TiTa3N6 (space group P21/m) by r²SCAN → magnetic moment 0.00 Bohr magnetons per atom
Gd2USe5 (space group Pnma) by r²SCAN → calculated density 7.84 g/cm³, energy relative to the most stable decomposition products 8 meV per atom, E_coh 5.18 eV per atom
rhombohedral SnPt2Li6 (space group R-3m, no. 166) by r²SCAN → cell volume per atom 14.7 Å^3/atom
cubic ordered V3Ge0.5Si0.5 (space group Pm-3, no. 200) by r²SCAN → mean energy for a set of vacant lattice sites 2.26 eV
Hg2CdO2(SO4) (space group P-1), (001) surface by HSE06, as a correction to r2SCAN+rVV10 → ionisation energy calculated with HSE06 7.20 eV, depth of the HSE06 conduction band minimum below the vacuum level 4.12 eV
Ta2NbOs (space group Fm-3m), (331) surface by r²SCAN → work function Φ 4.12 eV
triclinic Ru7Ba2O18 (01-1) (space group P-1, no. 2) by r²SCAN (remark: may be polar) → γ_surf 1.07 J m-2
orthorhombic Cu2SiS3 (space group Cmc2_1, no. 36) by HSE06+D3 → magnetic moment 0.00 Bohr magnetons per atom
orthorhombic HfY2O5 (space group Pnma, no. 62) by the study of doping limits (r2SCAN, against HSE06's band edges) → n-type pinning energy below the CBM 0.69 eV, VBM-referenced Fermi energy at the hole-doping limit 1.94 eV
icosahedral boron arsenide (B6As), atoms: as cut by G0W0 from r2SCAN → theoretical E_g^QP (G₀W₀) 3.57 eV; vs experimental value: band gap = 3.47 eV
rhombohedral Co10Ge3O16 (10-11) (space group R-3m, no. 166) by r2SCAN+U → E_ads(NH3) on a metal or metalloid ion -1.92 eV
monoclinic TaTi5N6 (space group C2/m, no. 12), dilute-limit Al incorporation by r²SCAN → E_sol(Al_N) 6.58 eV, solution energy of Al on the N site at saturation 7.51 eV, misfit volume of substitutional aluminum on the nitrogen sublattice 12.9 Å³
tetragonal InCu2BS4 (102) (space group I-42m, no. 121) by r²SCAN → ionization potential (IP) 5.37 eV
Nb2MoGaC2 (space group P63/mmc) by r²SCAN → E_f -0.35 eV per atom
tetragonal AlZn2Hf (space group P4/mmm, no. 123) by r²SCAN → shear modulus G 80 GPa, Young's modulus 194 GPa
La3SbO3 (space group C2/m) by HSE → magnetic moment 0.00 Bohr magnetons per atom